DFT results

We ran PBEsol on HgZnSeTe (Pmm2) and found that its isotropic shear modulus μ (Hill approximation) is 18.27 GPa, its Hill-averaged Young's modulus is 48.94 GPa, its Poisson's ratio νH in the Hill approximation is 0.340, its vL (polycrystal) is 3.291 km/s, its polycrystalline shear wave velocity is 1.622 km/s and its Debye temperature from elastic constants is 178.0 K. When Ta2RhAl5 (P4/mmm) is calculated with PET-OMat-S (machine-learned potential), the isotropic shear modulus μ (Hill approximation) is 63.46 GPa, the Hill-averaged Young's modulus is 165.6 GPa, the stiffness matrix element C11 is 207.2 GPa, the stiffness matrix element C12 is 138.9 GPa, the stiffness matrix element C13 is 96.89 GPa and the stiffness matrix element C33 is 199.1 GPa.